Calculated properties

r2SCAN molecular dynamics gives one impact of a neutral 35 eV Ar atom on clean (100) surface of MgO (incident along the normal, aimed at a point 0.1 Å from the middle of the widest gap between the top atoms, on a line that passes 1.40 Å from O at the top and 1.45 Å from Mg at the top, slab at 0 K) (remark: the total energy wasn't well conserved; one trajectory, not a mean) a greatest recoil energy of any of the slab's Mg atoms of 4.60 eV and a greatest recoil energy of any of the slab's O atoms of 4.31 eV.